Calculated properties

[r2SCAN] MnB2 (P6/mmm) (remark: not the ground state; doubtful): shear modulus (Hill average) = 109.8 GPa, Young's modulus (Hill average) = 267.3 GPa, elastic constant C11 = 462.6 GPa, elastic constant C12 = 206.5 GPa, elastic constant C13 = 36.74 GPa, elastic constant C33 = 173.4 GPa